When the reaction CH3C(CH)O* → CH3C(C)O* + H* on Rh(111) is calculated with rev-vdW-DF2, the C-H distance in the transition state (breaking bond) is 1.59 Å, the magnitude of the transition state's imaginary frequency (rigid slab) is 807 cm-1, the net Bader charge on the adsorbate in the transition state is -0.51 e and the zero-point correction to the forward barrier is -0.16 eV.

We ran rev-vdW-DF2 on CCH2CH2CCCHCHC* dissociation to CCHCH2CCCHCHC* + H* at the (0001) surface of ruthenium and found that its C-H distance in the transition state (breaking bond) is 1.56 Å, its magnitude of the transition state's imaginary frequency (rigid slab) is 844 cm-1, its net Bader charge on the adsorbate in the transition state is -1.35 e and its zero-point correction to the forward barrier is -0.12 eV.

We ran rev-vdW-DF2 on the reaction MoO2(C2H5)I* → MoO2(C2H4)I* + H* on Mo(110) and found that its C-H distance in the transition state (breaking bond) is 1.48 Å, its magnitude of the transition state's imaginary frequency (rigid slab) is 813 cm-1, its net Bader charge on the adsorbate in the transition state is -2.58 e and its zero-point correction to the forward barrier is -0.17 eV.

We ran rev-vdW-DF2 on the reaction C6H6* + O* → cyclo[CCHCHCHCHCH]* + OH* on Ir(211) and found that its C-H distance in the transition state (breaking bond) is 1.48 Å, its H-O distance in the transition state (forming bond) is 1.30 Å, its magnitude of the transition state's imaginary frequency (rigid slab) is 1776 cm-1, its net Bader charge on the adsorbate in the transition state is -0.83 e and its zero-point correction to the forward barrier is -0.21 eV.